{"compound": "In-Zn-O in the amorphous phase (In:Zn at. ratio 1:5)", "system": "Zn atom (with a share of the trapped electrons; neighbours O at 1.97, 2.03 and 2.10 Å; nearest metal Zn at 2.56 Å; 1.56 Å from the defect) at an O vacancy (charge 0; the missing O was bonded to 4 Zn; nearest metals Zn at 1.6 Å, Zn at 1.7 Å, Zn at 1.8 Å, Zn at 2.5 Å and In at 3.0 Å)", "method": "LAK on r2SCAN geometries", "remark": "such values missed their lab check; a learned potential made the glass; it may ionize in a larger cell", "QCC C_Q for Zn-67 [MHz]": 14.3, "EFG tensor asymmetry": 0.73}
{"compound": "baddeleyite-type HfO2", "system": "nearest-neighbor W_Hf–Si_Hf pair, charge -1, spin 1/2, about C1 symmetry, nucleus: Si with 3 O at 1.67 to 1.70 Å, part of the defect, 4.2 Å from the atom with the most spin", "method": "PBEsol on HSE06 geometries", "remark": "may be spin-contaminated; the isotropic part lacks core polarization", "isotropic ²⁹Si hyperfine parameter A_iso [MHz]": 1544, "²⁹Si dipolar hyperfine coupling T (A∥ = a_iso + 2T) [MHz]": 50.2}
{"compound": "CH3NCH2 adsorbed on Al/Ru-terminated RuAl(110)", "method": "rev-vdW-DF2", "minimum bond length from adsorbed-species carbon to surface ruthenium [Å]": 2.18, "minimum bond length from adsorbed-species hydrogen to surface ruthenium [Å]": 1.79, "minimum bond length from adsorbed-species nitrogen to surface aluminum [Å]": 1.96, "minimum bond length from adsorbed-species nitrogen to surface ruthenium [Å]": 2.19, "largest C-H bond length inside the adsorbate [Å]": 1.24, "largest C-N bond length inside the adsorbate [Å]": 1.47}
{"compound": "an In dangling bond (backed by two P and one O) with added OH near the interface of Al2O3 on In-terminated InP(001)", "system": "0.4 Å into the InP from interface 1, the upper cation-terminated (001) face of InP against Al2O3", "method": "HISS", "remark": "one site in one model; shallow levels aren't counted; a lower structure may be missing; the passivant also bonds to other atoms", "charge state with the lowest formation energy at every Fermi level in the InP gap [e]": 0.00}
{"compound": "H/Ge(111) (1 ML, on-top sites)", "system": "ordered monolayer of the alkene C10H20 (Ge-H* + R-CH=CH2 → Ge-CH2CH2R*, R = octyl), 3.61 molecules per nm², 1 per cell", "method": "r2SCAN+rVV10 on rev-vdW-DF2 geometries", "remark": "this kind of calculation missed its lab check; such changes were mostly too negative", "ΔΦ (vacuum level shift, no band bending) [eV]": -0.71}
{"compound": "In-Ga-O in the amorphous phase (In:Ga at. ratio 3:1)", "system": "O atom (bonded to 2 In and 1 Ga; 3.61 Å from the defect) at interstitial H (charge -1; as a hydroxyl; nearest metals Ga at 2.3 Å, In at 2.7 Å, In at 2.8 Å, In at 2.9 Å and In at 3.1 Å)", "method": "r²SCAN", "remark": "such values missed their lab check; a learned potential made the glass; metals trap two of the electrons, and in HSE06 such forms are almost never as stable as charge +1; includes a lasting rearrangement of the glass", "¹⁷O quadrupolar coupling constant C_Q [MHz]": 4.84, "EFG tensor asymmetry": 0.30}
{"compound": "wurtzite ZnO with 8.33% Na and 8.33% Sc on the cation sublattice", "system": "stress-free, one quasi-random Zn40Na4Sc4O48 cell", "method": "LDA", "remark": "not checked against measurements", "longitudinal sound velocity v_33^D [km s⁻¹]": 6.09}
{"compound": "otherwise clean GaAs(110) surface", "system": "reaction Ga(C2H5)2* → GaC2H5* + H* + C2H4(g) (β-hydride elimination; the group's β H atom goes to a surface Ga atom that is three or more bonds from its site) at two bonded surface atoms (Ga-H and As-Ga(C2H5)2), 1.35 nm² cell", "method": "transition-state theory on ωB97M-V//r2SCAN+rVV10", "remark": "not checked against measurements", "log k (base 10, s⁻¹), 400 °C": 1.7, "log k (base 10, s⁻¹), 550 °C": 3.7, "log k (base 10, s⁻¹), 700 °C": 5.1}
{"compound": "α-GaN", "system": "W_Ga, charge +2, spin 1/2, about Cs symmetry, nucleus: W with 4 N at 1.91 to 1.94 Å, part of the defect and with the most spin", "method": "r2SCAN on HSE06 geometries", "remark": "transition-metal guests' couplings missed their lab check; the orbital term is left out, and may be large; the isotropic part lacks core polarization; in a test radical the isotropic part was over 25% off the all-electron value", "axial part b of the tungsten-183 hyperfine interaction (A∥ = a_iso + 2b) [MHz]": 23.9}
{"compound": "Ni(CO)4/purge/SiHCl3/purge/H2/purge thermal ALD cycle for Ni2Si on δ-Ni2Si(100) (Ni-terminated, axes ordered b < a < c)", "system": "doses: 10 Pa for 2 s then 100 Pa for 10 s then 100 Pa for 10 s, with 5 s purges", "method": "a mean-field microkinetic model on r2SCAN+rVV10//rev-vdW-DF2 (worse than guessing on published processes)", "remark": "this model missed its lab check; growth from the precursor alone may be false; the model has no sink for the precursor's carbon, so any that stays limits growth; unlimited, CVD-like growth from an endless supply of gas, off the film's composition, with solid SiO2 favoured", "net Ni growth per cycle at 100 °C [atoms/nm²]": 680, "net Si growth per cycle at 100 °C [atoms/nm²]": 0.11}
{"compound": "clean Ir(111) surface", "system": "band of the symmetric N-C stretch of CH3 bonded to N (one mode per cell) at the reacting site before the step NMe2* + H* → HNMe2 (earlier: HNMe2 dissociates at a bond to H), 1.0 nm² cell", "method": "r2SCAN+rVV10", "remark": "not checked against measurements", "IR intensity per cell with the field normal to the surface [km/mol]": 5.7}
{"compound": "diamond cubic Si", "space_group": "Fd-3m", "system": "Ga on Si's site, charge -1", "method": "HSE06 (partly with r2SCAN force constants) + T-matrix", "remark": "not checked against measurements", "lowest-lying phonon scattering resonance frequency, phase-shift derived, sharp or broad [THz]": 3.2}
{"compound": "bismuth in place of an iridium atom in amorphous Ir45Ta55", "system": "mean over sites", "method": "r²SCAN", "remark": "not checked against measurements; a learned potential made the glass; only 2 sites gave a value", "substitutional defect formation energy (bulk Bi and bulk Ir reservoirs) [eV]": 3.17}
{"compound": "zinc-blende GaP", "system": "nearest-neighbor V_Ga–Si_Ga pair, charge +1, spin 3/2, about Cs symmetry", "method": "DD-PBE0 on HSE06 geometries", "remark": "the ground state is unsure", "total gallium spin population [electrons]": 0.25, "total phosphorus spin population [electrons]": 2.73, "total silicon spin population [electrons]": 0.02}
{"compound": "gas-phase protolysis MoHCp2F + HF → MoCp2F2 + H2", "method": "transition-state theory with Eckart tunneling on ωB97M-V//ωB97X-D3(BJ)", "remark": "this method missed its lab check on rates", "common logarithm of the limiting high-pressure reaction probability per collision at 100 °C": -27.5, "common logarithm of the limiting high-pressure reaction probability per collision at 200 °C": -22.4, "common logarithm of the limiting high-pressure reaction probability per collision at 300 °C": -19.0, "common logarithm of the limiting high-pressure reaction probability per collision at 400 °C": -16.7}
{"compound": "V_O with added H near the a-Hf0.5Zr0.5O2/a-SiO2 interface", "system": "0.3 Å into the amorphous Hf0.5Zr0.5O2 from interface 1", "method": "HSE06", "remark": "one site in one model; its depth differs with its charge", "spin-only total magnetic moment of the supercell, charge state -1 [μB]": 0.00, "length of the shortest bond formed by the H atom, with Zr, charge state -1 [Å]": 1.984, "q_IAO(H), charge state -1 [e]": -0.28}
{"compound": "hafnon (HfO4Si)", "system": "nearest-neighbor V_O–Si_Hf pair, in its lowest form at each charge", "method": "r²SCAN", "remark": "not checked against measurements", "lowest principal value of the force dipole tensor at defect charge q = 0 (positive when it dilates the crystal) [eV]": -22.5, "middle principal value of the elastic dipole tensor P_ij at q = 0 (positive = expands the crystal) [eV]": -10.8, "maximum eigenvalue of the elastic dipole tensor P_ij for q = 0 (positive = expansive) [eV]": 0.4}
{"compound": "hexagonal Ru", "space_group": "P63/mmc", "system": "randomly distributed substitutional I on Ru sites, 6.2 per 100 lattice sites", "method": "PBEsol", "DOS at E_F [states/(eV atom)]": 0.88}
{"compound": "gas-phase dissociation SiI(OMe)3 → Si(OMe)3 + I", "method": "CCSD(T)//ωB97X-D3(BJ)", "remark": "not checked against measurements", "bond dissociation energy at 0 K [eV]": 3.57}
{"compound": "In-Zn-O in the amorphous phase (In:Zn at. ratio 2:1)", "system": "In atom (with a share of the trapped electrons; neighbours O at 2.07, 2.14 and 2.22 Å; nearest metal Zn at 2.58 Å; 1.84 Å from the defect) at an O vacancy (charge 0; the missing O was bonded to 3 In and 1 Zn; nearest metals Zn at 1.8 Å, In at 1.8 Å, In at 2.5 Å, In at 2.7 Å and Zn at 3.8 Å)", "method": "LAK ΔSCF on r2SCAN geometries", "remark": "not checked against measurements; a learned potential made the glass", "In 3d chemical shift in binding energy, referenced to the average of all In sites in the defect-free film [eV]": -0.57}
{"compound": "AlF2I on Al-terminated NiAl(100)", "method": "rev-vdW-DF2", "nearest-neighbor distance from adsorbate Al to surface Al [Å]": 2.53, "minimum bond length from adsorbed-species fluorine to surface aluminum [Å]": 1.85, "minimum bond length from adsorbed-species iodine to surface aluminum [Å]": 2.75, "largest Al-F bond length inside the adsorbate [Å]": 1.86, "r(Al–I) within the adsorbate [Å]": 2.78}
{"compound": "adsorbed Al(CH3)2Cl on the Al-terminated (110) surface of Al3Ti at a preadsorbed Al coverage of 17.1 atoms nm⁻²", "system": "1.4 nm² cell", "method": "r2SCAN+rVV10//rev-vdW-DF2", "remark": "the same calculation in rev-vdW-DF2 missed its lab check on clean surfaces", "chemisorption or physisorption energy (negative if bound) [eV]": -0.90}
{"compound": "hexagonal CMo", "space_group": "P-6m2", "system": "vacancy-mediated Ni diffusion, on Mo's site, paired with a vacancy of Mo, rich limits set by the pure elements or spontaneous vacancies, ignoring other compounds", "method": "RPBE on r2SCAN geometries", "remark": "the same calculation in r2SCAN missed its lab check; diffusion in real samples may be far faster", "E_a for diffusion, equilibrium c_v, Mo-rich [eV]": 7.88, "E_a for diffusion, equilibrium c_v, C-rich [eV]": 7.51}
{"compound": "non-crystalline In–Ga–Zn oxide with [In]:[Ga]:[Zn] = 1:3:2", "system": "O atom (neighbours Ga at 1.79 Å (which has 4 O), Ga at 1.86 Å (4 O), Ga at 2.02 Å (5 O)), defect-free, quenched sample 6", "method": "HSE06 ΔSCF on r2SCAN geometries", "remark": "not checked against measurements; a learned potential made the glass", "O 1s chemical shift in binding energy, referenced to the average of all O sites in the defect-free film [eV]": 0.34}
{"compound": "monoclinic O2Zr", "space_group": "P21/c", "system": "nearest-neighbor V_O–Nb_Zr pair, charge -1, spin 1, on the O site with 4 Zr at a mean 2.21 Å, about C1 symmetry, nucleus: Zr with 6 O at 2.01 to 2.32 Å, 3.3 Å from the atom with the most spin", "method": "PBEsol on HSE06 geometries", "remark": "hardly checked against measurements for such a metal; the isotropic part is numerically unsure by about 3 MHz; the isotropic part lacks core polarization", "⁹¹Zr isotropic hyperfine coupling constant [MHz]": 5.77}
{"compound": "hydroxylated (101) face of α-cristobalite SiO2 with 4.9 OH nm⁻² present as single silanols", "system": "band of the rock of CH2 bonded to two C (the higher in wavenumber of 2 such; one mode per cell) at the reacting site after the step Ru(chd)(CO)3 → Ru(chd)(CO)2* + CO (chd = 1,3-cyclohexadiene), 1.6 nm² cell", "method": "PBEsol", "remark": "not checked against measurements; the product may have lower forms", "IR intensity per cell with the field normal to the surface [km/mol]": 0.7}
{"compound": "β-Si3N4(0001) with surface densities of 6.0 nm⁻² for NH2 and 6.0 nm⁻² for NH", "system": "band of the skeletal bend at CH bonded to two C (the 3rd highest in wavenumber of 3 such; one mode per cell) at the reacting site after the step N-H* + SiPh(OMe)3 → N-SiPh(OMe)2* + MeOH, 1.5 nm² cell", "method": "r2SCAN+rVV10", "remark": "the product may have lower forms; less sure, as it couples to atoms that were held", "band composition (share of the assigned motion) [%]": 55}
{"compound": "decomposition of chemisorbed or physisorbed HCHO to surface-bound CH2 and O on Hf/N-terminated HfN(100)", "method": "r2SCAN+rVV10//rev-vdW-DF2", "remark": "the same calculation in rev-vdW-DF2 missed its lab check", "energy barrier for the surface reaction from the adsorbed initial state [eV]": 1.04, "E_TS − E(gas-phase reactant) [eV]": -1.84}
{"compound": "an extra Sb atom in amorphous Ti38B25N37", "system": "relaxed from the largest voids, mean over sites", "method": "r²SCAN", "remark": "not checked against measurements; a learned potential made the glass", "incorporation energy with respect to bulk Sb [eV]": 2.34}
{"compound": "tin-oxo resist model compound Sn(OH)3-OSn(OH)2CH3 undergoing Sn–O cleavage by HCl in aqueous medium", "system": "3 further explicit waters, etchant at 1 mol/L, its parts already together, a path on which the metal first binds the new group", "method": "ωB97M-V/SMD//B3LYP-D4", "remark": "this method missed its lab check; includes the metal's uptake of water; the metal may hold too few waters; forms with a further bridge, which can be much lower, were left out", "electronic complexation energy (reactant complex minus separated reactants) [kJ/mol]": -151.8}
{"compound": "non-crystalline In–Ga–Zn oxide with [In]:[Ga]:[Zn] = 3:1:1", "system": "In atom (bonded to 4 O; to 5 O without the defect; 2.55 Å from the defect) at an O vacancy (charge 0; the missing O was bonded to 2 In and 2 Zn; nearest metals Zn at 1.6 Å, Zn at 1.8 Å, In at 1.8 Å, In at 2.5 Å and Zn at 3.7 Å)", "method": "r²SCAN", "remark": "not checked against measurements; a learned potential made the glass; with the core hole its sign may differ", "ΔE_B(In 1s, initial state) with respect to the pristine-film In average [eV]": 0.16, "initial-state contribution to the In 1s binding energy shift, referenced to the same atom with no defect present [eV]": 0.25}
{"compound": "Zn2SnO4", "space_group": "P4122", "system": "interstitial Co, in the growth that favours it most, with chemical potentials relative to the elements of 0 eV for Co", "method": "r2SCAN with HSE06 band edges", "remark": "a lower state may be missing; an unsure finite-size correction; the guest may have taken a host atom's site; not checked against measurements", "energy of formation for net charge +4 with the electron chemical potential at the VBM [eV]": -5.43}